Calculated properties

1. C interstitial at the coincidence-site-lattice interface between RuAl(110) and Si-terminated 3C-SiC(111), one solute atom per 1.64 nm², with SiC strained 0.8% and -1.3% to fit a 13:20 surface-cell match at 16.1° rotation: RPBE (remark: the same calculation in r2SCAN missed its lab check; an idealized interface, with no sites tried inside the SiC) Rice-Wang change in the work of separation per solute atom (negative if embrittling) (solute on the RuAl fracture surface) -0.96 eV
2. aqueous-phase scission of the Si-C linkage by OH⁻ in the Si(OH)3-CH3 cluster representing an organosilicate low-κ dielectric, 3 additional explicit water molecules, 1 M etchant, associative mechanism: ωB97M-V/SMD//B3LYP-D4 (remark: this method missed its lab check) Gibbs energy barrier at 25 °C (largest rise from the reactants or any minimum reached first) 123.7 kJ/mol, log10 of the Eyring rate per bond in s⁻¹ (25 °C, 1 mol/L of etchant) -8.9, log10 of the second-order Eyring rate constant per bond in L mol⁻¹ s⁻¹ (25 °C, dilute limit) -8.9
3. transfer of the cyclo-CH2CH2CHCHCH2CHCHCH ligand from the Rh adatom of Rh(cyclo-CH2CH2CHCHCH2CHCHCH)* to the Rh(211) surface: optB88-vdW//rev-vdW-DF2 (remark: the same calculation in rev-vdW-DF2 missed its lab check; the barrier may be too low, as DFT didn't follow the whole path; DFT didn't follow the whole path) activation barrier from the adsorbed reactant 0.77 eV
4. β-Si3N4(0001) with 6.0 NH2 and 6.0 NH per nm², surface N atom (bonded to H and Si, and to Hf of the adsorbate; accepting an H bond from N; 0.1 Å above the adsorbate-free surface's top heavy atom) beside the adsorbed product of the step N-Hf(NH2)(NMe2)2* + NH3 → N-Hf(NH2)2(NMe2)* + HNMe2 (earlier: Hf(NMe2)4 binds at N-H and loses NMe2 as HNMe2, then NH3 replaces the grafted group's NMe2 with NH2, releasing HNMe2), coverage 0.67 per nm²: r2SCAN+rVV10 (remark: the product may have lower forms) bond length N-H 1.01 Å, bond length N-Si 1.69 Å, bond length N-Hf (to the adsorbate) 2.13 Å, hydrogen-bond length from H to its acceptor (accepted from N) 2.29 Å